a shorted capacitor of tetragonal (P4mm) PbZr0.5Ti0.5O3 (001) between Ni-ended NiAl(001) electrodes, 17 cation planes thick, ending in PbO, ordered alloy, CsCl-type NiAl strained to fit the film, abrupt single-domain model, at the interface that the polarization points away from | r²SCAN+rVV10 (remark: not checked against measurements) | areal density of contacts from the film's O to the electrode's Ni 6.3 per nm² | shortest length of contacts from the film's O to the electrode's Ni 1.78 Å | mean length of contacts from the film's O to the electrode's Ni 1.81 Å | areal density of contacts from the film's Pb to the electrode's Ni 6.3 per nm² | shortest length of contacts from the film's Pb to the electrode's Ni 2.54 Å | mean length of contacts from the film's Pb to the electrode's Ni 2.54 Å